Calculated properties

formula & case & functional & remark & result \\
\hline
the aqueous cleavage of the Si-O bond of SiF3-OAl(OH)2(H2O) (a cluster model of a silicate of Al) by HF & 3 further explicit waters, etchant at 1 mol/L, associative path & LC-ωPBE-D3(BJ)/SMD//B3LYP-D4 & this method missed its lab check; includes the metal's uptake of water; the metal may hold too few waters; forms with a further bridge, which can be much lower, were left out & relative Gibbs energy of intermediate 3 (adduct, 25 °C, separated reactants = 0) -23.6 kJ/mol; ΔG for forming the fourth intermediate, an adduct, from the isolated reactants at 25 °C -30.2 kJ/mol; Gibbs energy at 25 °C of the fifth transition state, in which the silicon–oxygen bond breaks, measured from the separate reactants 13.6 kJ/mol; product-complex free energy at 25 °C, referenced to the free reactants -11.5 kJ/mol \\
H$_{3}$PO$_{4}$-induced splitting of SiF$_{3}$-OSi(OH)$_{3}$ (SiO$_{2}$ model cluster) at its Si–O bond under aqueous conditions & 4 extra explicit H2O, [etchant] = 1 M, associative pathway & PBE0-D3(BJ)/SMD//B3LYP-D4 & this method missed its lab check & relative Gibbs energy of intermediate 3 (adduct, 25 °C, separated reactants = 0) 25.7 kJ/mol; ΔG for forming the fourth intermediate, an adduct, from the isolated reactants at 25 °C 40.0 kJ/mol; product-complex free energy at 25 °C, referenced to the free reactants 16.1 kJ/mol \\
the aqueous cleavage of the B-O bond of B(OH)2-OSi(OH)3 (a cluster model of borosilicate glass) by HF & 1 further explicit water, etchant at 1 mol/L, associative path & DLPNO-CCSD(T)/CBS//B3LYP-D4 plus ωB97M-V/SMD solvation & this method missed its lab check & relative Gibbs energy of intermediate 3 (adduct, 25 °C, separated reactants = 0) 44.7 kJ/mol; product-complex free energy at 25 °C, referenced to the free reactants 12.3 kJ/mol \\
cleavage of the Si–Si bond in the Si cluster model Si(SiH$_{3}$)F$_{2}$-SiH$_{3}$ by aqueous F⁻ & 6 extra explicit H2O, [etchant] = 1 M, associative pathway & LC-ωPBE-D3(BJ)/SMD//B3LYP-D4 & this method missed its lab check & ΔG(INT3) vs. separated reactants (bond broken, new group on the center, 25 °C) 41.3 kJ/mol; free energy of TS4 (2 hydrogen transfers) relative to the isolated reactants at 25 °C 38.5 kJ/mol; product-complex free energy at 25 °C, referenced to the free reactants -126.0 kJ/mol \\
Si–N bond cleavage in water of the SiON model cluster Si(OSiH$_{3}$)(NH$_{2}$)$_{2}$–NHSiH$_{3}$ by two equivalents of HF & associative route in 1 M pre-associated etchant with 3 extra explicit solvent waters & r2SCAN-D4/SMD//B3LYP-D4 & this method missed its lab check & relative Gibbs energy of intermediate 3 (adduct, 25 °C, separated reactants = 0) -65.7 kJ/mol; free energy of TS4 (2 hydrogen transfers) relative to the isolated reactants at 25 °C -56.8 kJ/mol; ΔG for forming the fourth intermediate, an adduct, from the isolated reactants at 25 °C -75.6 kJ/mol; Gibbs free energy of the fifth transition state (2 H transfers) relative to the separated reactants at 25 °C -63.0 kJ/mol; Gibbs free energy of the fifth intermediate (adduct) relative to the separated reactants at 25 °C -88.8 kJ/mol; relative free energy of TS6 (Si-N scission, 25 °C, isolated reactants = 0) -74.4 kJ/mol \\
NH$_{3}$-promoted Si–N hydrolysis of the silicon nitride model cluster Si(NHSiH$_{3}$)$_{2}$(NH$_{2}$)-NHSiH$_{3}$ in water & 3 extra explicit H2O, [etchant] = 1 M, associative pathway & PBE0-D3(BJ)/SMD//B3LYP-D4 & this method missed its lab check & relative Gibbs energy of intermediate 3 (adduct, 25 °C, separated reactants = 0) 54.7 kJ/mol; ΔG for forming the fourth intermediate, an adduct, from the isolated reactants at 25 °C 41.4 kJ/mol; Gibbs energy at 25 °C of the fifth transition state, in which the silicon–nitrogen bond breaks, measured from the separate reactants 46.7 kJ/mol; product-complex free energy at 25 °C, referenced to the free reactants -14.5 kJ/mol \\
cleavage of the Si–N bond of the silicon nitride cluster model Si(NH$_{2}$)$_{2}$(OH)-NHSiH$_{3}$ by H$_{3}$PO$_{4}$ in aqueous solution & 2 extra explicit H2O, [etchant] = 1 M, associative pathway & PBE0-D3(BJ)/SMD//B3LYP-D4 & this method missed its lab check & relative Gibbs energy of intermediate 3 (adduct, 25 °C, separated reactants = 0) -59.4 kJ/mol; ΔG‡ of TS4 (Si–N bond scission) measured from the separated reactants at 25 °C -36.6 kJ/mol; product-complex free energy at 25 °C, referenced to the free reactants -58.0 kJ/mol \\
aqueous reaction Si(NH$_{2}$)F$_{2}$-NHSiH$_{3}$ + H$_{2}$PO$_{4}$⁻ (Si–N scission, SiN_x cluster model) & 3 extra explicit H2O, [etchant] = 1 M, associative pathway & r2SCAN-D4/SMD//B3LYP-D4 & this method missed its lab check & relative Gibbs energy of intermediate 3 (adduct, 25 °C, separated reactants = 0) -25.2 kJ/mol; free energy of TS4 (2 hydrogen transfers) relative to the isolated reactants at 25 °C -29.9 kJ/mol; ΔG for forming the fourth intermediate, an adduct, from the isolated reactants at 25 °C -61.3 kJ/mol; Gibbs energy at 25 °C of the fifth transition state, in which the silicon–nitrogen bond breaks, measured from the separate reactants -33.6 kJ/mol; product-complex free energy at 25 °C, referenced to the free reactants -63.6 kJ/mol \\
reaction SiF$_{3}$-OGa(OH)$_{2}$(H$_{2}$O) + H$_{3}$PO$_{4}$ (aqueous Si–O cleavage, Ga silicate cluster model) & 3 extra explicit H2O, [etchant] = 1 M, associative pathway & LC-ωPBE-D3(BJ)/SMD//B3LYP-D4 & this method missed its lab check; includes the metal's uptake of water; the metal may hold too few waters; forms with a further bridge, which can be much lower, were left out & relative Gibbs energy of intermediate 3 (adduct, 25 °C, separated reactants = 0) -20.4 kJ/mol; ΔG for forming the fourth intermediate, an adduct, from the isolated reactants at 25 °C -14.6 kJ/mol; Gibbs energy at 25 °C of the fifth transition state, in which the silicon–oxygen bond breaks, measured from the separate reactants 14.7 kJ/mol; product-complex free energy at 25 °C, referenced to the free reactants -7.5 kJ/mol \\
aqueous cleavage of the Si-O bond of Si(NH2)3-OSiH3 (a cluster model of silicon oxynitride) by HO2⁻ (keeping its O-O bond) & 3 extra explicit H2O, [etchant] = 1 M, associative pathway & ωB97M-V/SMD//B3LYP-D4 & this method missed its lab check & relative Gibbs energy of intermediate 3 (adduct, 25 °C, separated reactants = 0) 17.1 kJ/mol; ΔG‡ of TS4 (Si–O bond scission) measured from the separated reactants at 25 °C 54.9 kJ/mol; product-complex free energy at 25 °C, referenced to the free reactants 6.2 kJ/mol \\
aqueous cleavage of the Si-H bond of SiH2(NH2)-H (a cluster model of hydrogen-rich nitride or polysilazane) by F⁻ & 3 extra explicit H2O, [etchant] = 1 M, associative pathway & LC-ωPBE-D3(BJ)/SMD//B3LYP-D4 & this method missed its lab check & relative Gibbs energy of intermediate 3 (adduct, 25 °C, separated reactants = 0) 33.9 kJ/mol; ΔG‡ of TS4 (Si–H bond scission) measured from the separated reactants at 25 °C 69.8 kJ/mol; free energy of intermediate INT4 relative to the separated reactants, cleaved bond and new group on the reacting centre, 25 °C 41.1 kJ/mol; Gibbs free energy of the fifth transition state (2 H transfers) relative to the separated reactants at 25 °C 49.5 kJ/mol; product-complex free energy at 25 °C, referenced to the free reactants -49.4 kJ/mol \\
aqueous cleavage of the Si-N bond of the silicon-rich nitride cluster model Si(SiH$_{3}$)$_{2}$(NH$_{2}$)-NHSiH$_{3}$ by OH⁻ & 3 extra explicit H2O, [etchant] = 1 M, associative pathway & LC-ωPBE-D3(BJ)/SMD//B3LYP-D4 & this method missed its lab check & relative Gibbs energy of intermediate 3 (adduct, 25 °C, separated reactants = 0) 26.5 kJ/mol; ΔG for forming the fourth intermediate, an adduct, from the isolated reactants at 25 °C 46.2 kJ/mol; Gibbs energy of the fifth transition state relative to the separated reactants (2 Si-N bonds break and H transfer, 25 °C) 50.5 kJ/mol; product-complex free energy at 25 °C, referenced to the free reactants -18.8 kJ/mol \\
reaction of the F⁻ anion with Si(OSiH$_{3}$)F$_{2}$–OSiH$_{3}$ (model compound for SiO$_{2}$) that cleaves the Si–O linkage in water & 4 extra explicit H2O, [etchant] = 1 M, associative pathway & PBE0-D3(BJ)/SMD//B3LYP-D4 & this method missed its lab check & relative Gibbs energy of intermediate 3 (adduct, 25 °C, separated reactants = 0) 34.1 kJ/mol; product-complex free energy at 25 °C, referenced to the free reactants 1.9 kJ/mol \\
Si–O bond cleavage in SiF$_{3}$-OSi(OH)$_{3}$ (a cluster model of SiO$_{2}$) by OH⁻ in aqueous solution & 6 extra explicit H2O, [etchant] = 1 M, associative pathway & LC-ωPBE-D3(BJ)/SMD//B3LYP-D4 & this method missed its lab check & relative Gibbs energy of intermediate 3 (adduct, 25 °C, separated reactants = 0) -64.9 kJ/mol; ΔG for forming the fourth intermediate, an adduct, from the isolated reactants at 25 °C -36.0 kJ/mol; Gibbs free energy of the fifth intermediate (adduct) relative to the separated reactants at 25 °C -47.8 kJ/mol; product-complex free energy at 25 °C, referenced to the free reactants -76.0 kJ/mol \\
oxalic-acid wet-etch step cleaving the Ta-O bond of TaO(OH)$_{2}$-OTaO(OH)$_{2}$, a cluster representing Ta$_{2}$O$_{5}$, in water & extra explicit waters: 3, etchant: 1 M, path: new group binds to the metal first & r2SCAN-D4/SMD//B3LYP-D4 & this method missed its lab check; includes the metal's uptake of water; the metal may hold too few waters; forms with a further bridge, which can be much lower, were left out & Gibbs free energy of the third intermediate (bond intact, new non-water ligand on the metal) relative to the separated reactants at 25 °C -121.9 kJ/mol; ΔG‡ of TS4 (Ta–O bond scission) measured from the separated reactants at 25 °C -86.8 kJ/mol; product-complex free energy at 25 °C, referenced to the free reactants -114.5 kJ/mol \\
the aqueous cleavage of the Si-O bond of SiF3-OSi(OH)3 (a cluster model of SiO2) by HF & 6 further explicit waters, etchant at 1 mol/L, associative path & ωB97M-V/SMD//B3LYP-D4 & this method missed its lab check & relative Gibbs energy of intermediate 3 (adduct, 25 °C, separated reactants = 0) -18.1 kJ/mol; free energy of the fourth transition state (Si–O bond breaking with hydrogen transfer) with respect to the isolated reactants at 25 °C 7.1 kJ/mol; product-complex free energy at 25 °C, referenced to the free reactants -2.4 kJ/mol \\
reaction SiF$_{3}$-OSn(OH)$_{3}$ + HF + H$_{3}$O⁺ (aqueous Si–O cleavage, Sn silicate cluster model) & associative route in 1 M pre-associated etchant with 3 extra explicit solvent waters & ωB97M-V/C-PCM//B3LYP-D4 & this method missed its lab check; includes the metal's uptake of water; the metal may hold too few waters; forms with a further bridge, which can be much lower, were left out & relative Gibbs energy of intermediate 3 (adduct, 25 °C, separated reactants = 0) -64.3 kJ/mol; free energy of the fourth transition state (Si–O bond breaking with hydrogen transfer) with respect to the isolated reactants at 25 °C -34.8 kJ/mol; product-complex free energy at 25 °C, referenced to the free reactants -44.2 kJ/mol \\
the aqueous cleavage of the Si-N bond of SiF3-NHBH2 (a cluster model of SiBN) by acid hydrolysis with H3O⁺ & 3 further explicit waters, etchant at 1 mol/L, associative path & r2SCAN-D4/SMD//B3LYP-D4 & this method missed its lab check; probably too high, as the hydronium must stay beside the bond & relative Gibbs energy of intermediate 3 (adduct, 25 °C, separated reactants = 0) 42.9 kJ/mol; free energy of the fourth transition state (Si–N bond breaking with hydrogen transfer) with respect to the isolated reactants at 25 °C 75.6 kJ/mol; product-complex free energy at 25 °C, referenced to the free reactants -5.5 kJ/mol \\
reaction in which the F⁻ anion splits the Si–O bond of SiF$_{3}$–OGa(OH)$_{2}$(H$_{2}$O) (a cluster model of gallium silicate) in water & 3 extra explicit H2O, [etchant] = 1 M, associative pathway & ωB97M-V/C-PCM//B3LYP-D4 & this method missed its lab check; includes the metal's uptake of water; the metal may hold too few waters; forms with a further bridge, which can be much lower, were left out & relative Gibbs energy of intermediate 3 (adduct, 25 °C, separated reactants = 0) -57.8 kJ/mol; TS4 Gibbs energy ΔG referenced to the separate reactants at 25 °C (transfer of hydrogen) -39.6 kJ/mol; ΔG for forming the fourth intermediate, an adduct, from the isolated reactants at 25 °C -41.8 kJ/mol; Gibbs energy at 25 °C of the fifth transition state, in which the silicon–oxygen bond breaks, measured from the separate reactants -20.8 kJ/mol; product-complex free energy at 25 °C, referenced to the free reactants -31.3 kJ/mol \\
the aqueous cleavage of the Si-O bond of Si(OSiH3)F2-OSiH3 (a cluster model of SiO2) by OH⁻ & 6 further explicit waters, etchant at 1 mol/L, associative path & ωB97M-V/C-PCM//B3LYP-D4 & this method missed its lab check & relative Gibbs energy of intermediate 3 (adduct, 25 °C, separated reactants = 0) 18.5 kJ/mol; TS4 Gibbs energy ΔG referenced to the separate reactants at 25 °C (transfer of hydrogen) 21.2 kJ/mol; ΔG for forming the fourth intermediate, an adduct, from the isolated reactants at 25 °C 8.7 kJ/mol; Gibbs free energy of the fifth intermediate (adduct) relative to the separated reactants at 25 °C 7.0 kJ/mol; product-complex free energy at 25 °C, referenced to the free reactants -36.3 kJ/mol \\